DFT results

We ran GGA-PBEsol on W in Pm-3n (biaxially strained by -2.4% in the (110) plane) and found that its calculated band gap is 0.0 eV. Experiment gives unstrained W (β, Pm-3n) a band gap of 0 eV (a metal, no gap).
We ran r2SCAN-L on ordered Al0.5Sc0.5N in C2/m ((100) biaxial strain, ε_∥ = +3%, ε_⊥ = 0) and found that its calculated band gap is 1.1 eV.
When Sr2AsCl in R-3m ((0001) biaxial strain, ε_∥ = +3%, ε_⊥ = 0) is calculated with r2SCANh, the calculated band gap is 2.2 eV.
We ran B3LYP on AlIn2As3 in Imm2 and found that its calculated band gap is 1.3 eV.
We ran HISS on SnCrO2 in P6_3/mmc (biaxially strained by -0.75% in the (11-20) plane) and found that its calculated band gap is 0.0 eV.
We ran PBE0 on Bi2Sn2STe4 in P-3m1 and found that its calculated band gap is 1.3 eV.
When Al2GaSb3 in I-4m2 (P = 1.5 GPa) is calculated with MS0, the calculated band gap is 1.1 eV.
We ran B3LYP+SOC on Cu6SnWSe4S4 in Imm2 and found that its calculated band gap is 1.5 eV.
When Ca4O3F2 in C2/m is calculated with DFT-LDA, the calculated band gap is 4.0 eV.
When B2NP in P3m1 is calculated with SCAN, the calculated band gap is 0.7 eV.
We ran GW (G0W0 from PBE) on CdPb4Se5 in R-3m and found that its calculated band gap is 0.6 eV.
When Ga3AlAsSb3 in Pmm2 is calculated with HSE06 hybrid DFT, the calculated band gap is 0.8 eV.
When Sc2C3N6 in C2/m is calculated with HSE06 hybrid DFT, the calculated band gap is 2.9 eV.
When Fr2K2OI2 in I4/mmm is calculated with HSE06 hybrid DFT, the calculated band gap is 2.3 eV.
We ran DFT-LDA on Cd3Se2Te in P3m1 and found that its calculated band gap is 0.0 eV.
We ran optPBE-vdW on Nb2Ge3 in I4/mmm (with the lattice vectors of W2Ge3) and found that its calculated band gap is 0.0 eV.
When AuPdCa2 in Fm-3m ((110) biaxial strain, ε_∥ = +1%, ε_⊥ = 0) is calculated with HSE06 hybrid DFT, the calculated band gap is 0.0 eV.
We ran GGA-PBEsol on Bi2CaS3O in Cm and found that its calculated band gap is 1.1 eV.
When SrO2 in Cmcm is calculated with DD-RSH-CAM, the calculated band gap is 7.2 eV.
We ran DD-RSH-CAM on SnSe2 in I-42d (-4.5% strain along the [110] axis, no transverse cell relaxation) and found that its calculated band gap is 2.6 eV. In experiments on unstrained SnSe2 (phase not stated), the band gap is 1.0 eV (single crystal, indirect, forbidden transitions, optical absorption).
When CdIr2Ba in R-3m is calculated with WC, the calculated band gap is 0.0 eV.
When AlPtGe in F-43m is calculated with AM05, the calculated band gap is 0.0 eV.
When ordered Sn0.5Ge0.2Si0.3 in R3m (P = 3 GPa) is calculated with rev-vdW-DF2, the calculated band gap is 0.0 eV.
We ran HSE06 hybrid DFT on Pb7Se6Te in R3m and found that its calculated band gap is 1.2 eV.
When Rb2Sn2SbBi in Cm is calculated with r2SCAN meta-GGA, the calculated band gap is 0.2 eV.
We ran GGA-PBEsol on AlAcLi2Te3S in Cm and found that its calculated band gap is 1.3 eV.
We ran GGA-PBEsol on HfAu2 in I4/mmm and found that its calculated band gap is 0.0 eV.
We ran WC on SnAgBa in P4/nmm and found that its calculated band gap is 0.0 eV.
When Mo2BSi in P6_3/mmc is calculated with HSE06 hybrid DFT, the calculated band gap is 0.0 eV.
When Mo4CoNb in Cmm2 ((001) biaxial strain, ε_∥ = +2.4%, ε_⊥ = 0) is calculated with r2SCAN meta-GGA, the calculated band gap is 0.0 eV.
We ran HSE06 hybrid DFT on Ga2Ag2La in I4/mmm and found that its calculated band gap is 0.0 eV.
When TlSbF6 in R-3m (strained +4.5% in shear between [1-100] and [11-20]) is calculated with DD-RSH-CAM, the calculated band gap is 7.9 eV.